Simulation summary

When cubic RbMgH$_{3}$ (carriers: holes) is calculated with PBEsol, with HSE06's band energies, the μ$_{p}$ along the axis of maximum hole mobility, from full matrix elements is 260 cm²/(V s), the product of the hole mobility and the 3/2 power of the relative DOS effective mass is 520 cm²/(V s), the momentum relaxation time τ$_{m}$ for holes is 100 fs, the percentage of hole resistivity due to acoustic phonon scattering (rounded to the nearest 5%) is 20 % and the hole DOS effective mass from the HSE06 band structure is 1.59 m_e.
We ran PBEsol, with HSE06's band energies on Ra2AgBi (space group Fm-3m) (carriers: holes) and found that its μ$_{p}$ along the axis of maximum hole mobility, from full matrix elements is 190 cm²/(V s), its product of the hole mobility and the 3/2 power of the relative DOS effective mass is 310 cm²/(V s), its momentum relaxation time τ$_{m}$ for holes is 30 fs, its abs(S) at n$_{h}$ = 10¹⁸ cm⁻³ (same model) is 490 μV/K, its percentage of hole resistivity due to acoustic phonon scattering (rounded to the nearest 5%) is 5 % and its hole DOS effective mass from the HSE06 band structure is 1.38 m_e.
When PbI2 (space group P63/mmc) (carriers: holes) is calculated with PBEsol, with HSE06's band energies, the μ$_{p}$ along the axis of maximum hole mobility, from full matrix elements is 10 cm²/(V s), the basal-plane hole mobility is 8 cm²/(V s), the hole mobility parallel to the c axis of a uniaxial crystal is 10 cm²/(V s), the product of the hole mobility and the 3/2 power of the relative DOS effective mass is 10 cm²/(V s), the momentum relaxation time τ$_{m}$ for holes is 6 fs and the abs(S) at n$_{h}$ = 10¹⁸ cm⁻³ (same model) is 510 μV/K.
We ran PBEsol, with HSE06's band energies on chalcopyrite LiGaTe$_{2}$ (carriers: holes) and found that its μ$_{p}$ along the axis of maximum hole mobility, from full matrix elements is 180 cm²/(V s), its in-plane hole mobility (ab plane of a tetragonal, trigonal or hexagonal crystal) is 130 cm²/(V s), its hole mobility parallel to the c axis of a uniaxial crystal is 180 cm²/(V s), its product of the hole mobility and the 3/2 power of the relative DOS effective mass is 44 cm²/(V s), its momentum relaxation time τ$_{m}$ for holes is 42 fs and its abs(S) at n$_{h}$ = 10¹⁸ cm⁻³ (same model) is 360 μV/K.
When BeO (space group P42/mnm) (carriers: holes) is calculated with PBEsol, with HSE06's band energies, the μ$_{p}$ along the axis of maximum hole mobility, from full matrix elements is 110 cm²/(V s), the in-plane hole mobility (ab plane of a tetragonal, trigonal or hexagonal crystal) is 110 cm²/(V s), the hole mobility parallel to the c axis of a uniaxial crystal is 52 cm²/(V s), the product of the hole mobility and the 3/2 power of the relative DOS effective mass is 600 cm²/(V s), the momentum relaxation time τ$_{m}$ for holes is 84 fs and the percentage of hole resistivity due to acoustic phonon scattering (rounded to the nearest 5%) is 10 %.